Crystal  Space group  Theory  Calculated E_gap [eV]
Li5CuS3  No. 6  HSE06  2.76
CsBeF3  Pnma  r2SCAN0  10.15
Ba3Ru2As2F4  No. 139  r2SCAN  0.00
Ba2ScPaO6  Fm-3m  HSE06  5.41